| Formula | Space group | Theory | Result |
|---|---|---|---|
| Nb2CuSi2 | C2/m | r2SCAN+rVV10 | bulk modulus B 201 GPa |
| Na8Au3 | R-3m | r2SCAN+rVV10, from the optical spectrum | intraband plasma frequency 3.88 eV |